Task: estimate the r²SCAN+D3(BJ) result for trigonal Al3P2As [P3m1].
Answer: harmonic mean of the directional hole effective masses 0.335 m₀

Q: What does GLLB-SC give for LiYTi2O6 [R3] (remark: doubtful)?
A: The harmonic mean of the directional hole effective masses is 6.698 m₀.